Within HSE06 + Boltzmann transport with a constant mean free path, rhombohedral Mg$_{2}$Ni$_{3}$P (space group #166) (cell and coordinates from the r²SCAN meta-GGA) (remark: not checked against measurements) is found to have a transverse ordinary magnetoresistance Δρ/ρ$_{0}$ (three-axis mean, B × mean free path = 100 T·nm) of 1.2 %, a transverse ordinary magnetoresistance Δρ/ρ$_{0}$ (three-axis mean, B × mean free path = 1000 T·nm) of 38 %, a longitudinal orbital MR ratio [ρ(B) − ρ(0)]/ρ(0) at Bℓ = 100 T nm, three-axis mean of 0.79 % and a longitudinal orbital MR ratio [ρ(B) − ρ(0)]/ρ(0) at Bℓ = 1000 T nm, three-axis mean of 23 %.
Within DFT (PBEsol), the hop of a host Ca atom into an adjacent Ca vacancy in orthorhombic CaSi (calcium monosilicide) (space group #63) (migration path of 3.9 Å, initial-to-final site vector (0, 0, -1) in crystal coordinates) (remark: not checked against measurements) is found to have a migration energy E$_{m}$ of 1.66 eV.
The band of the antisymmetric N-H stretch of NH2 bonded to Si (the lower in wavenumber of 2 such; 2 modes per cell) on amorphous Si3N4 with 4.3 NH2 and 4.3 NH per nm² (1.2 nm² cell) was studied in r²SCAN+rVV10 (remark: not checked against measurements; one small patch, and a learned potential made the glass), where its out-of-plane IR intensity per cell equals 3.2 km/mol.
Within optB88-vdW//rev-vdW-DF2, CHCHCHC adspecies on the Si termination of NbSi$_{2}$(10$\bar{1}$2) (remark: the same calculation in rev-vdW-DF2 missed its lab check) is found to have an E$_{form}$ using CH$_{4}$ gas and H$_{2}$ gas as references of 3.68 eV.
hydrogen interstitial (H_i) in a-In-Ga-Zn-O with In:Ga:Zn = 5:1:3 (structure 3, 168 atoms per cell, E$_{F}$ = E$_{C}$, μ = ½E(H$_{2}$)) was studied in HISS (remark: a learned potential made the glass; not checked against measurements; the trap may ionise in a larger cell; includes a lasting rearrangement of the glass), where its formation energy of the charge -1 defect at its most stable site as an OH group with two electrons trapped alongside equals 0.73 eV.
Within HSE06 (partly with r²SCAN force constants) + T-matrix and Boltzmann transport, N on C's site in C (space group Fd-3m) (neutral, 1 unpaired electron, 1e20 defects/cm³) (remark: the same calculation in r2SCAN missed its lab check; leaves out scattering by the defect's spin or reorientation; from a small supercell, whose images affect the defect strongly) is found to have an avg. phonon-defect scattering rate (ΔIFC only, f = 4 THz) of 0.092 ns⁻¹, an avg. phonon-defect scattering rate (ΔIFC only, f = 6 THz) of 0.51 ns⁻¹, an avg. phonon-defect scattering rate (ΔIFC only, f = 8 THz) of 1.9 ns⁻¹, an avg. phonon-defect scattering rate (ΔIFC only, f = 12 THz) of 15 ns⁻¹, an avg. phonon-defect scattering rate (ΔIFC only, f = 16 THz) of 63 ns⁻¹ and an avg. phonon-defect scattering rate (ΔIFC only, f = 24 THz) of 55 ns⁻¹.
Within r²SCAN+rVV10//rev-vdW-DF2, W(CH$_{3}$)$_{5}$* dissociation into W(CH$_{3}$)$_{4}$* and CH$_{3}$* on W(110) (remark: this method puts whole depositions too far uphill) is found to have a reaction energy relative to isolated adsorbed species, without coadsorbate interactions of -0.83 eV.
Within r²SCAN on r²SCAN+rVV10 geometries, an F atom (bonded to C; one of 2 alike) of intact adsorbed CF2 on bare NiAl(110) surface (adsorbed at a surface density of 1.08 × 10¹⁴ per cm²) (remark: at best metastable, as a reacted form is lower) is found to have a ground-state Bader charge of F of -0.68 e, a Bader atomic charge q(F) in the core-hole final state, hole charge counted of 0.01 e and an adsorbate's uptake of Bader electrons in response to core ionisation (overstates the charge transfer) of 0.79.
An O atom (bonded to 2 In and 1 Ga; to 1 In and 2 Ga without the defect; 3.35 Å from the defect) at an O vacancy (charge +2; the missing O was bonded to 1 In and 2 Ga; nearest metals In at 2.1 Å, Ga at 2.2 Å, Ga at 2.3 Å, Ga at 2.7 Å and Ga at 3.2 Å) in In-Ga-O in the amorphous phase (In:Ga at. ratio 1:1) was studied in LAK on r²SCAN geometries (remark: such values missed their lab check; a learned potential made the glass; includes a lasting rearrangement of the glass), where its ¹⁷O C_Q equals 3.52 MHz.
A surface O atom (bonded to 3 Ru, and to Si of the adsorbate; 0.2 Å above the adsorbate-free surface's top heavy atom) beside reacted SiHMe3 (split into C3H9Si (on O) and H (on Ru)) on Ru(0001) surface with a 1/4 ML p(2×2) oxygen adlayer in hcp hollow sites (adsorbed at a surface density of 0.99 × 10¹⁴ per cm²) was studied in PBEsol ΔSCF on r²SCAN+rVV10 geometries (remark: its lab check passed, but had no case like this; other products may be lower), where its O 1s XPS peak position on a Fermi-referenced binding-energy scale calibrated with one measured line equals 531.44 eV.
Within r²SCAN+rVV10, HfO$_{2}$:Sn (18.8 cat%) in the monoclinic P21/c phase (fully relaxed Hf$_{26}$Sn$_{6}$O$_{64}$ supercell, one special quasi-random structure) is found to have an average Born effective charge of Sn of 4.50 e, an average Born effective charge of Hf of 5.11 e and an average Born effective charge of O of -2.50 e.
Within HSE06-D3(BJ)//r²SCAN+rVV10, the reaction O-Sn(NMe2)3* + OH → O-Sn(NMe2)2(NMeCH2)* + H2O (hydrogen abstraction by a radical; following O-H* + Sn(NMe2)4 → O-Sn(NMe2)3* + HNMe2; the grafted Sn is bonded to one O of the surface) on α-cristobalite SiO2(101) with 4.9 single silanols per nm² (1.63 nm² cell) (remark: not checked against measurements; depends on whether the radical takes a hydrogen bond; the surface has already gained unpaired spins) is found to have an energy barrier measured from the adsorbed state of 0.69 eV and an effective energy barrier including the desorption step (largest climb from any state to any later state) of 0.70 eV.
Ag incorporated on the Ru sublattice ($\mathrm{Ag_{Ru}}$) in cubic RuAl (ruthenium aluminide) (space group #221) was studied in DFT (r2SCAN) (remark: not checked against measurements), where its formation energy above that of the most favorable Ag site, at the Ru-rich extreme where the formation energy of a native defect falls to zero equals 0.00 eV, its formation energy above that of the most favorable Ag site, at the Al-rich extreme where the formation energy of a native defect falls to zero equals 0.00 eV and its formation energy above that of the most favorable Ag site, for chemical potentials at the middle of their allowed range equals 0.00 eV.
Within r²SCAN+rVV10, the reaction Hf(NMe2)4 → Hf(NMe2)3* + NMe2* (dissociative adsorption) on bare rutile TiO2(110) (surface cell area 1.15 nm²) (remark: this method missed its lab check on barriers; no saddle was found; sensitive to the slab's thickness; the barrier from the intact adsorbed state is unknown) is found to have an activation barrier from the start of the path of 0.00 eV.
C at an interstitial site near the interface between (1$\bar{1}$00)-oriented 4H-SiC and its SiO$_{2}$ overlayer (1.1 Å into the amorphous SiO2 from interface 1, bonded to 1 C + 1 O at charge +2, bonded to 1 O + 2 Si at charge -2) was studied in hybrid DFT (HSE06) (remark: one site in one model; includes a wider rearrangement of the stack; the defect moves or rebonds away from this site; this method missed its lab check), where its trap energy E$_{T}$ − E$_{V}$ for the +2/+1 transition, with E$_{V}$ of 4H-SiC equals 1.14 eV, its E$_{C}$ − ε(+2/+1) of 4H-SiC equals 1.99 eV, its thermodynamic charge-state transition energy (+2/+1) measured from the valence band top of amorphous SiO$_{2}$ equals 3.32 eV and its (+2/+1) charge transition level below the CBM of amorphous SiO$_{2}$ equals 4.15 eV.
the reaction of WF$_{6}$ with HCl to form WClF$_{5}$ and HF in the gas phase was studied in ωB97M-V//ωB97X-D3(BJ), where its Eckart κ(T) for the highest transition state at T = 100 °C equals 1.2, its Eckart κ(T) for the highest transition state at T = 200 °C equals 1.1, its Eckart κ(T) for the highest transition state at T = 300 °C equals 1.1 and its Eckart κ(T) for the highest transition state at T = 400 °C equals 1.1.
Within LC-ωPBE-D3(BJ)/SMD//B3LYP-D4, F⁻-induced Si–C bond rupture in Si(OH)$_{3}$-CH$_{2}$SiH$_{3}$ (a molecular model of SiC or SiCO) in aqueous media (2 additional explicit water molecules, 1 M etchant, associative mechanism) (remark: this method missed its lab check) is found to have a maximum Gibbs energy rise from the reactants or any minimum to a later transition state at 25 °C of 135.9 kJ/mol and a base-10 logarithm of the per-bond Eyring rate in s⁻¹ at 25 °C and an etchant concentration of 1 mol L⁻¹ of -11.0.
Within ωB97X-D3(BJ), the transition state of the gas-phase oxygen transfer CoCp(CO) + N2O → CoOCp(CO) + N2 (step 2 of the 2-step triplet mechanism) is found to have a N–O separation for the bond that undergoes scission in the reaction of 1.50 Å, a bond order (Mayer) of the N–O bond broken on going from reactants to products of 0.77, a Co-O bond distance (bond that forms during the reaction) of 1.82 Å and a Co-O Mayer bond order (bond formed by the reaction) of 0.81.
Within scalar-relativistic PBE0, an isolated pair of neutral Hf and Pt atoms (lowest electronic state found, relative to the separate atoms) (remark: not checked against measurements; lacks spin-orbit coupling, which matters here) is found to have an interatomic potential at 1.1 Å of 170.4 eV, an interatomic potential at 1.2 Å of 103.6 eV, an interatomic potential at 1.3 Å of 62.49 eV, an interatomic potential at 1.4 Å of 36.91 eV, an interatomic potential at 1.5 Å of 20.60 eV and an interatomic potential at 1.6 Å of 10.30 eV.
fluorinated monoclinic ZrO2(001), with 7.5 bridging F per nm², after adsorbing 5.6 HF per nm² (1.07 nm² cell) was studied in r²SCAN+rVV10 (remark: a rebuilt layer, which a real surface needn't reach), where its initial-state mean Bader charge of the surface oxygen atoms that go on to bond 1 added H equals -1.19 e, its mean atoms-in-molecules (AIM) Bader charge after the modification for surface O having 1 added H in its coordination shell equals -1.25 e, its starting mean length of the surviving O–Zr back bonds at surface O to which 1 added H will be bonded equals 1.951 Å and its d$_{bb}$(O–Zr), mean over intact back bonds, after modification, surface O bonded to 1 added H equals 2.105 Å.
the gas-phase dissociation SiH3SiH → SiH + SiH3 was studied in CCSD(T)//ωB97X-D3(BJ) (remark: not checked against measurements), where its bond dissociation energy (BDE) at 0 K equals 2.62 eV.
the aqueous cleavage of the Si-O bond of Si(OPO(OH)2)(OSiH3)2-OSiH3 (a cluster model of SiO2) by HF (3 additional explicit water molecules, 1 M etchant, associative mechanism) was studied in ωB97M-V/SMD//B3LYP-D4 (remark: this method missed its lab check), where its maximum Gibbs energy rise from the reactants or any minimum to a later transition state at 25 °C equals 34.0 kJ/mol, its base-10 logarithm of the per-bond Eyring rate in s⁻¹ at 25 °C and an etchant concentration of 1 mol L⁻¹ equals 6.8 and its common logarithm of the per-bond second-order rate constant k$_{2}$ in L mol⁻¹ s⁻¹ (Eyring theory, 25 °C, infinite dilution) equals 7.3.
Within B3LYP-D4/C-PCM with 12 explicit outer waters, [Au(C$_{2}$H$_{3}$N$_{3}$)(H$_{2}$O)$_{3}$]³⁺(aq) (square planar, singlet, ligand bound by 1 ring N, protonated at ring N; ligand, in any protonation state: 1,2,4-triazole) is found to have a mean coordination bond length ⟨Au–N(ring)⟩ of 1.997 Å, a ⟨r(Au–OH2)⟩ of 2.004 Å, a number of H-bonds donated to outer-shell waters of 7 and a number of HOH···solute hydrogen bonds from the outer waters of 1.
Within HISS, missing O atom with N added, near the boundary of amorphous SiO$_{2}$ on amorphous InGaZnO$_{4}$ (model 2) (6.6 Å into the a-InGaZnO$_{4}$ from interface 1) (remark: one site in one model; a metastable level in HSE06; a nearby site is lower; a lower state of another sort isn't counted; includes a wider rearrangement of the stack; the same calculation in HSE06 missed its lab check) is found to have a thermodynamic charge-state transition energy (+2/+1) measured from the valence band top of amorphous InGaZnO$_{4}$ of 2.15 eV and a thermodynamic charge-state transition energy (+1/0) measured from the valence band top of amorphous InGaZnO$_{4}$ of 2.14 eV.
Within DFT (r2SCAN), Ga-La co-doped wurtzite AlN with 12.5% Ga and 12.5% La on the cation sites (zero stress, single Al$_{36}$Ga$_{6}$La$_{6}$N$_{48}$ SQS, monodomain state) (remark: not checked against measurements) is found to have an elastic tensor component C$_{11}$ of 301 GPa, an elastic tensor component C$_{12}$ of 128 GPa, an elastic tensor component C$_{13}$ of 105 GPa, an elastic tensor component C$_{33}$ of 308 GPa and an elastic tensor component C$_{44}$ of 84 GPa.
Within transition-state theory on CCSD(T)//PBE0-D3(BJ), the gas-phase reaction Li(OtBu) → Li(OH) + Me2C=CH2 (remark: not checked against measurements) is found to have a common logarithm of the unimolecular rate coefficient in the high-pressure limit (s⁻¹), 200 °C of -13.5, a common logarithm of the unimolecular rate coefficient in the high-pressure limit (s⁻¹), 300 °C of -8.7 and a common logarithm of the unimolecular rate coefficient in the high-pressure limit (s⁻¹), 400 °C of -5.3.
an added oxygen atom in amorphous Ta$_{50}$N$_{32}$O$_{18}$ (averaged over cells, tunneling neglected) was studied in RPBE + harmonic transition-state theory on rescaled r²SCAN geometries and vibrations (remark: not checked against measurements; the chain of hops may not join up in DFT; exchange with the host's own atoms wasn't searched, and may be easier; for H in metallic glasses such barriers are mostly above the measured ones; a learned potential made the glass; may be off by several orders of magnitude), where its decadic logarithm of the 25 °C diffusion constant in m²/s equals -42.9, its decadic logarithm of the 100 °C diffusion constant in m²/s equals -35.6 and its decadic logarithm of the 400 °C diffusion constant in m²/s equals -22.7.
Within optB86b-vdW on r²SCAN geometries, tetragonal N$_{5}$Ta$_{4}$ (space group #87) is found to have a formation enthalpy of -1.3 eV per atom.
Within r²SCAN-D4//rev-vdW-DF2, solid C2H8Br2Si2 (SMILES Br[SiH2]CC[SiH2]Br) (molecular crystal of Pbca symmetry, primitive cell containing 4 formula units) (remark: the same calculation in rev-vdW-DF2 missed its lab check on differences between like compounds) is found to have an electronic sublimation energy (no vibrational corrections) of 72.6 kJ/mol, a ΔH$_{sub}$(298 K) of 68.0 kJ/mol and a van der Waals (D4) contribution to the static-lattice sublimation energy of 40.0 kJ/mol.
N on O's site in amorphous InGaZnO4 (at an O site originally bonded to Ga at 1.84 Å, Zn at 1.96 Å, In at 2.19 Å) was studied in HISS (remark: a learned potential made the glass; not checked against measurements, and a related check on crystals missed; a single hole may be bound too weakly; one site in one model; includes a lasting rearrangement of the glass), where its effective two-electron correlation energy (U_eff) equals 1.22 eV.
Within ωB97M-V//PBE0-D3(BJ), the gas-phase reaction TeMe(CF3) → TeMe + CF3 (remark: spin-orbit coupling is treated only roughly) is found to have a bond dissociation enthalpy, ΔH_298 of 220.0 kJ/mol, a Δ$_{r}$G (298 K, 1 bar) of 172 kJ/mol, a Δ$_{r}$G (500 K, 1 bar) of 139 kJ/mol and a Δ$_{r}$G (700 K, 1 bar) of 106 kJ/mol.
Within PBE0-D3(BJ)//ωB97X-D3(BJ), the gas-phase ion-pair formation e⁻ + GeCl3(SMe) → GeCl3⁻ + SMe⁺ + e⁻ (remark: not checked against measurements) is found to have a 0 K thermochemical threshold energy of 8.35 eV.